DFT results

| compound | system | method | remark | quadrupole coupling C_Q of ¹⁷O [MHz] |
|---|---|---|---|---|
| amorphous InGaZnO4 of low density (5.53 g/cm³) | O atom (bonded to 2 In and 2 Ga; 2.81 Å from the defect) at an O vacancy (charge 0; the missing O was bonded to 3 In and 1 Ga; nearest metals In at 1.7 Å, Ga at 1.8 Å, In at 2.4 Å, In at 2.6 Å and Zn at 3.3 Å) | HSE06 on r²SCAN geometries | such values missed their lab check; a learned potential made the glass | 3.29 |